harmonic transition-state theory on r2SCAN+rVV10//rev-vdW-DF2 run on CCHCHCHCHC(ads) → CCHCHCHCC(ads) + H(ads) on TiSi(210) (Si termination, b < c < a setting) (remark: the same calculation in rev-vdW-DF2 missed its lab check on barriers) finished: log10 k_fwd (s⁻¹) at 200 °C = -0.2, log10 k_fwd (s⁻¹) at 300 °C = 2.2, log10 k_fwd (s⁻¹) at 400 °C = 3.9, log10 of the reverse rate constant in s⁻¹ at 300 °C, per site at unit coverages = 6.0
DFT (r2SCAN) run on Cu (Fm-3m), Mn-H pair (Mn on Cu's site and interstitial H), 108-site supercell, 4.01 Å apart, sharing 1 host neighbour, H beside 6 Cu (remark: not checked against measurements) finished: binding energy (positive for attraction) = 0.008 eV
hybrid DFT (HSE06) run on IGZO (InGaZnO4) (P2/m), pair made of Hf incorporated on the In sublattice and an In vacancy defect (HfIn–VIn), Ga and Zn ordered in rows, charge -1, spin 1/2, on the In site with 6 O at a mean 2.19 Å and the In site with 6 O at a mean 2.19 Å, about C1 symmetry, nucleus: O with 1 Zn at 2.02 Å and 2 In at 2.23 Å, with the most spin finished: net p-electron spin within the atom's projector augmented-wave sphere = 0.724 electrons
scalar-relativistic Hartree-Fock run on F + Si system (two neutral atoms in free space), lowest-energy state found, with respect to the isolated atoms (remark: not checked against measurements) finished: V(r = 0.8 Å) = 75.44 eV, V(r = 0.9 Å) = 39.84 eV, V(r = 1 Å) = 19.44 eV, V(r = 1.1 Å) = 7.939 eV, V(r = 1.2 Å) = 1.580 eV, V(r = 1.3 Å) = -1.808 eV
rev-vdW-DF2 run on H2 adsorbate on the silicon-terminated (112) face of tetragonal-phase MoSi2 finished: H-H bond length of the adsorbed species = 0.75 angstrom
DFT-PBEsol run on a-SiO2 (4.1 OH/nm²), band of the antisymmetric C-H stretch of CH2 bonded to C and Si (mixed with the antisymmetric C-H stretch of CH2 bonded to two C; one mode per cell) at the reacting site after the step O-H* + Si(nPr)(OMe)3 → O-Si(nPr)(OMe)2* + MeOH, cell area 1.5 nm² (remark: such values missed their lab check in r2SCAN+rVV10; one small patch, and a learned potential made the glass; the product may have lower forms) finished: harmonic normal-mode frequency = 2968 1/cm
r2SCAN-D4//ωB97X-D3(BJ) run on reactant complex of the gas-phase reaction Zr(N(CH3)2)4 + SiH3OH → Zr(N(CH3)2)3(OSiH3) + HN(CH3)2, singlet; second reactant: a molecular model of a lone silanol, in its smallest model; surface modeled: silica (remark: not checked against measurements) finished: H_rel (298 K, separated reactants as zero) = -63.6 kJ mol⁻¹
r2SCAN+rVV10 run on polar Pca2₁ phase of Hf0.5Zr0.5O2 with 3.12 cat.% Sr and compensating vacancies on 1.56% of O sites, Zr16Hf15SrO63 SQS (one configuration), (111) film, in-plane strain -1% biaxial, single domain, long axis labelled 1, polarization axis labelled 3 with its sense taken from the fluorite parent (remark: not checked against measurements) finished: piezoelectric stress constant e33 = -1.71 C m⁻², piezoelectric stress constant e31 = -1.28 C m⁻², piezoelectric stress constant e32 = -1.79 C m⁻², piezoelectric stress constant e15 = -0.18 C m⁻², piezoelectric stress constant e24 = 0.63 C m⁻²
r2SCAN+rVV10 run on CaMgSi2O6 (amorphous), reaction Si-O + H2O → Si-OH + H-O of one molecule with one Si-O bond, at one 1.91 Å bond picked for a low product, with the attacked Si bonded to 5 O, and the leaving O to 2 Si and 1 Mg at angles of 93° and 138° to the bond, at the transition state (remark: a learned potential made the glass; other bonds change too; the highest of 2 saddles) finished: imaginary frequency (rest of the glass fixed) = 314 1/cm, distance of the departing oxygen atom from the attacked silicon atom = 2.48 angstrom, distance of the molecule's oxygen atom from the attacked silicon atom = 2.14 angstrom, separation of the migrating hydrogen from the molecule-derived oxygen = 1.14 angstrom, distance of the transferred hydrogen atom from the leaving oxygen atom = 1.31 angstrom
DFT (r2SCAN) run on P42/mnm SnO2 with [Nb_Sn] = 1.1×10²¹ cm⁻³ (4.17% of Sn sites), periodic dopants in charge state q = 0, undoped lattice parameters from r2SCAN, w/o SOC (remark: not checked against measurements) finished: calculated energy gap of the pure host crystal = 1.787 eV
r2SCAN on HSE06 geometries run on alpha-alumina, pair made of C incorporated on the Al sublattice and H in an interstitial position (C_Al–H_i), charge -1, spin 1/2, about C1 symmetry, nucleus: Al with 6 O at 1.83 to 2.02 Å, 2.94 Å from the atom with the most spin (remark: this charge is never the stable one) finished: quadrupole coupling constant C_Q(²⁷Al) = 7.88 MHz, integrated spin magnetization in the atom's Voronoi volume = 0.002 electrons
DFT (r2SCAN) run on scandium trialuminide (Al3Sc) (Pm-3m), Mo diffusion via vacancies, substitutional on the Al site, paired with V_Al (remark: not checked against measurements) finished: E_b(solute–vacancy), with E_b > 0 for attraction = 0.12 eV
hybrid DFT (HSE06) run on GeAsSe (Pnna), Cl incorporated on the Se sublattice (ClSe) (remark: this method missed its lab check) finished: highest thermodynamically stable charge state = 1 e, lowest thermodynamically stable charge state = -1 e
ωB97M-V//ωB97X-D3(BJ) run on H⁻ production by DEA to gas-phase BHCl2 with BCl2 as the neutral fragment (remark: not checked against measurements) finished: E_th (thermochemical, 0 K) = 3.75 eV
DFT (r2SCAN) run on D022 Al3Hf(112) under a thin melt-quenched SiO2 layer, 39×10¹⁴ atoms/cm² in the layer, 2-sample average, 116 Å² lateral cell (remark: a learned potential made the layer) finished: average Al–O bond length between deposited atoms and the substrate = 1.89 angstrom, average Al–Si bond length between deposited atoms and the substrate = 2.69 angstrom, average Hf–O bond length between deposited atoms and the substrate = 2.17 angstrom, average Hf–Si bond length between deposited atoms and the substrate = 2.76 angstrom
DFT (r2SCAN) run on a-In2O3, O atom (bonded to 3 In; 3.89 Å from the defect) at interstitial H (charge -1; as a hydroxyl; nearest metals In at 2.6 Å, In at 2.7 Å, In at 2.7 Å, In at 2.8 Å and In at 2.9 Å) (remark: such values missed their lab check; a learned potential made the glass; it may ionize in a larger cell; metals trap two of the electrons, and in HSE06 such forms are almost never as stable as charge +1) finished: C_Q (e²qQ/h) of ¹⁷O = 5.60 MHz, EFG tensor asymmetry = 0.61